DFT results

When ordered CdTe0.25S0.25Se0.5 (space group P3m1) (-3% biaxial strain in the (0001) plane) is calculated with DFT-PBEsol, the volume is 28 Å³ per atom.

When O5 Ti1 W1 (space group Amm2) is calculated with PET-OMat-S (machine-learned potential), the volume is 13 Å³ per atom.

When cadmoselite (CdSe) (+3% uniaxial strain along [0001]) is calculated with PBE+D3, the lowest optical phonon at the zone centre (negative if imaginary) is 27.22 cm⁻¹.

When Ge3 O8 Ti1 (space group C2/m) (on the lattice of SnGe3O8) is calculated with optB86b-vdW+U, the mean electron mass is 0.31 electron masses.

We ran r²SCAN+D3(BJ) on Mg1 O6 Sn5 (space group Cm) (at 9 GPa) and found that its longest distance from O to its first shell of neighbours is 2.189 Å and its change in volume is -14.04 %.

We ran HSE03 on Zr4Cr3N7 (space group C2/m) and found that its calculated band gap is 0.0 eV.

When ordered WGe0.5Si0.5O4 (space group P-4m2) is calculated with PET-OMat-S (machine-learned potential) (remark: without LO-TO splitting), the top optical phonon is 1046 cm⁻¹.

We ran DFT-r2SCAN on ordered KTa0.5Nb0.5Se3 (space group Fm-3m) (at 4 GPa) and found that its density is 5.469 g/cm³, its mean distance to the nearest neighbour is 2.707 Å and its mean distance from the Se site to its 2 nearest neighbours is 2.503 Å.

We ran AM05 on Ge2 Pd3 Pt1 Si2 (space group Pm) and found that its density of states within about 0.2 eV of the Fermi level is 0.290 states/eV per atom.

When Sc2TaVO8 (space group I-4) is calculated with DFT-PBEsol, the energy of formation is -3.1 eV per atom.

When Cl6 Cs2 Pb1 Sn1 (space group P4/mmm) is calculated with PET-MAD-S 1.6 (machine-learned potential), the energy of formation is -1.7 eV per atom.

When GeSb2SeTe3 (space group Imm2) is calculated with rSCAN (remark: doubtful: it includes the strain energy of another functional's geometry), the energy of formation is -0.1 eV per atom.